Computed values

We ran HSE06-D3(BJ)//r2SCAN+rVV10 on the reaction O-H* + Hf(NEtMe)4 → O-Hf(NEtMe)3* + HNEtMe (Hf(NEtMe)4 = tetrakis(ethylmethylamido)hafnium) at a full inhibitor layer of ethanol (bound by EtOH + OH* → C2H5O* + H2O; 5.9 per nm²), less one molecule per cell, on a-HfO2 with an OH site density of 6.7 sites/nm² (1.19 nm² periodic slab model) (remark: not checked against measurements; one patch of a glass that a learned potential made) and found that its transition-state energy (relative to the separated reactants) is 1.28 eV, its shift of the transition-state energy by the inhibitor (inhibited less uninhibited surface, each at its best site) is 3.47 eV, its reaction energy (from the separated reactants to the adsorbed products) is 0.35 eV and its reaction energy (from the separated reactants to the separated products) is 0.15 eV. We ran r2SCAN+rVV10 on the reaction C3H4F3S* → C3H3F3 + SH* at a full inhibitor layer of CF3C2H4SH (bound by CF3C2H4SH → C3H4SF3* + ½ H2; 6.1 per nm²) on bare W(110) (1.48 nm² cell) (remark: this method missed its lab check on layers' densities and losses; a lower path may exist; from a constrained structure, not a true saddle; the products lie above the transition state; the saddle may be that of another motion) and found that its activation barrier is 1.14 eV. When tetrakis(ethylmethylamido)hafnium adsorbed on SiO2(101) (α-cristobalite, 4.9 Si-H/nm²) (1.63 nm² periodic slab model) is calculated with transition-state theory on optB88-vdW//r2SCAN+rVV10 (remark: not checked against measurements), the log10 of the rate constant of molecular desorption in s⁻¹ (150 °C) is 8.7, the log10 of the rate constant of molecular desorption in s⁻¹ (250 °C) is 10.6, the log10 of the rate constant of molecular desorption in s⁻¹ (350 °C) is 11.9 and the log10 of the rate constant of molecular desorption in s⁻¹ (450 °C) is 12.8. When the reaction HfCp(NMe2)3 → Hf(C5H5)(NMe2)2* + NMe2* (HfCp(NMe2)3 = (cyclopentadienyl)tris(dimethylamido)hafnium) at a full inhibitor layer of butyltrihydroxysilane (bound by Si(nBu)(OH)3 → SiC4H11O3* + ½ H2; 5.1 per nm²), less one molecule per cell, on bare Ru(0001) (1.57 nm² cell) is calculated with optB88-vdW//r2SCAN+rVV10 (remark: not checked against measurements; from a constrained structure, not a true saddle; the reference layer relaxed to a lower form), the transition-state energy (relative to the separated reactants) is 4.52 eV, the activation barrier (from the adsorbed state) is 5.46 eV and the shift of the transition-state energy by the inhibitor (inhibited less uninhibited surface, each at its best site) is 6.22 eV. We ran r2SCAN+rVV10 on the reaction SiMe2(nOct)(NMe2) → C12H28NSi* + H* (by C-H scission, with the H going to the surface's N; SiMe2(nOct)(NMe2) = (dimethylamino)dimethyl(octyl)silane) on bare TiN(100) slab (1.78 nm² periodic slab model) (remark: crowded by its periodic images) and found that its H-N distance at the transition state (a bond that the reaction forms) is 1.21 Å, its C-H distance at the transition state (a bond that the reaction breaks) is 1.58 Å and its lower bound on the transition state's imaginary frequency is 882 cm-1.